| crystal | symmetry | system | theory | remark | result |
|---|---|---|---|---|---|
| Gd2AsO5 | P4/n | - | r2SCAN meta-GGA | - | density 7.60 g/cm³; energy above competing phases 41 meV/atom; cohesive energy 6.04 eV/atom |
| V2TlCl8 | P-1, No. 2 | - | HSE06 hybrid DFT | - | calculated least direct gap 0.20 eV |
| Fe2DyB2 | Fddd, No. 70 | - | r2SCAN meta-GGA | - | gain of a non-collinear order over the lowest collinear one 0.0 meV per magnetic atom; gain of a non-collinear order with the crystal held 0.0 meV per magnetic atom; gain of a non-coplanar order over the lowest flat or collinear one 0.0 meV per magnetic atom; gain of the lowest order found, collinear or not, over the try's own 0.0 meV per magnetic atom; lead of the lowest order, collinear or not, over parallel spins 99 meV per magnetic atom |
| Zn2SbI | I-42d | - | r2SCAN meta-GGA | - | formation energy -0.28 eV per atom |
| Re2V13 | P-1, No. 2 | - | r2SCAN meta-GGA | the magnetic order is undecided | net magnetic moment 0.07 μB per atom |
| Hf3SiC | Cmcm, No. 63 | - | r2SCAN meta-GGA | - | volume 16.4 Å³ per atom |
| Fe3ZrSi2 | C2/m, No. 12 | - | r2SCAN meta-GGA | - | mean ε2 of the transitions between bands from 800 to 2500 nm 42.5; mean absorption of a small sphere in water from 700 to 1350 nm 5.0 μm² per μm³; mean absorption of a small sphere in water from 400 to 700 nm 15.0 μm² per μm³ |
| Rh2YSi | P6_3/mmc, No. 194 | - | r2SCAN meta-GGA | - | formation energy -1.08 eV per atom |
| ZrS | P4/nmm | - | r²SCAN, for the best-conducting or the mean polarisation | - | energy of the lowest plasmon for the best-conducting or the mean polarisation 3.57 eV |
| CuKTe | P6_3/mmc, No. 194 | - | TASK | - | calculated excess of the least direct gap over the band gap in TASK 0.00 eV |
| ZnMg5O6 | C2/m, No. 12 | temperature: 300, mass of: Zn, mass: 112.4 | Boltzmann equation in r²SCAN, with Zn's mass set to 112.4 | - | mean lattice thermal conductivity at 300 K by the Boltzmann equation in r2SCAN, with one element's mass changed 14.98 W/(m K); lattice thermal conductivity in its best direction at 300 K by the Boltzmann equation in r2SCAN, with one element's mass changed 15.78 W/(m K); lattice thermal conductivity in its worst direction at 300 K by the Boltzmann equation in r2SCAN, with one element's mass changed 14.13 W/(m K); ratio of the best direction's lattice thermal conductivity to the worst's at 300 K by the Boltzmann equation in r2SCAN, with one element's mass changed 1.12; mean lattice thermal conductivity with one isotope of each element at 300 K by the Boltzmann equation in r2SCAN, with one element's mass changed 15.63 W/(m K); mean width of the phonons, as a share of their frequency, at 300 K by the Boltzmann equation in r2SCAN, with one element's mass changed 1.19 % |
| HgCs6O2(0001) slab | P-31m, No. 162 | - | r²SCAN+rVV10 | - | surface energy 0.16 J/m² |